An In atom (with a share of the trapped electrons; neighbours O at 2.09, 2.15, 2.22 and 2.28 Å; nearest metal In at 2.68 Å; 4.54 Å from the defect) at an O vacancy holding one H (charge -1; as H on metal; the missing O was bonded to 1 In, 1 Ga and 1 Zn; nearest metals Ga at 1.8 Å, Zn at 1.9 Å, In at 2.6 Å, Ga at 2.8 Å and Ga at 3.4 Å) in low-density amorphous InGaZnO₄ (5.53 g/cm³) was studied in LAK on r2SCAN geometries (remark: such values missed their lab check, which had only other elements; a learned potential made the glass; metals trap two of the electrons, and in HSE06 such forms are almost never as stable as charge +1), where its quadrupole coupling C_Q of ¹¹⁵In equals -246 MHz and its field-gradient asymmetry η equals 0.55.